First-principles data

[harmonic transition-state theory on r2SCAN+rVV10//rev-vdW-DF2] *CH3NC → *CH2NC + *H on the Al/Rh-terminated RhAl(110) facet (remark: the same calculation in rev-vdW-DF2 missed its lab check on barriers; the barrier may be too low, as DFT didn't follow the whole path): log10 of the forward rate constant in s⁻¹ (200 °C) = -2.1, log10 of the forward rate constant in s⁻¹ (300 °C) = 0.4, log10 of the forward rate constant in s⁻¹ (400 °C) = 2.1, log10 of the backward rate constant in s⁻¹ (300 °C, per site at unit coverages) = 5.9
[rev-vdW-DF2] dissociation of adsorbed SiH3Cl into adsorbed SiH3 and Cl on Mo(110) (remark: it probably has a faster way to split; the saddle is mainly another motion than the bond's breaking): Si-Cl distance in the transition state (breaking bond) = 2.11 Å, magnitude of the transition state's imaginary frequency (rigid slab) = 74 cm-1, net Bader charge on the adsorbate in the transition state = -0.66 e, zero-point correction to the forward barrier = 0.01 eV
[PBE0-D3(BJ)/SMD//B3LYP-D4 with no outer waters and a literature proton hydration energy] ionization of [Ir(OH)(H2O)5]²⁺ in water to H⁺ and the conjugate base [Ir(OH)2(H2O)4]⁺ (remark: the same calculation in ωB97M-V/SMD missed its lab check; the method's mean absolute error on like measurements is 4.1 log units): pKa at 25 °C = 2.7
[PBEsol + harmonic transition-state theory on rescaled r2SCAN geometries and vibrations] RuAl (ruthenium aluminide) [Pm-3m], migration of the S interstitial, p(H2S) = p(H2) = 1 bar, assuming a dilute solution and no compound formation (remark: not checked against measurements): log10 of the permeability in atoms/(m s) (100 °C) = -33.5, log10 of the permeability in atoms/(m s) (400 °C) = -9.6, log10 of the permeability in atoms/(m s) (800 °C) = 1.6